Crystal, Space group, Case, Method, Remark, Result
SiC, P6_3mc, "one Hf atom replacing one Si atom at the (3,1)-type single Shockley SF on (0001), 4H polytype, Zhdanov symbol read towards the Si-terminated face, charge state q = 0", r²SCAN (VASP), -, relaxation volume at a bulk-like site far from the fault plane 10.1 Å3
Si, -, "Al_Si-N_Si associate, lowest-energy structure taken separately for each charge", r2SCAN, -, "defect relaxation volume for q = 0 -22.0 Å3; formation energy sensitivity to equibiaxial tensile strain in the (001) plane for the defect with charge 0, ∂E_form/∂ε 169 meV/%; rate of change of the formation energy with uniaxial-stress tensile strain along [110], q = 0, lowest value over orientations 76 meV/%; strain sensitivity of the defect formation energy under [110] uniaxial tensile stress, signed maximum over orientations (q = 0) 82 meV/%"
HfO2, Pca21, "Al on Hf's site next to N on O's site, in its lowest form at each charge", HSE06, not checked against measurements, relaxation volume in charge state +3 with the Fermi level at the valence band maximum 2.7 Å3; defect relaxation volume in charge state +3 at EF = E_CBM 6.9 Å3